Within HSE06, GdOF (Pnma, orthorhombic) is found to have a calculated E_g^dir of 7.01 eV and a density ρ of 8.18 g/cc. In experiments on GdOF (phase not stated), the density is 7.67 g/cm³.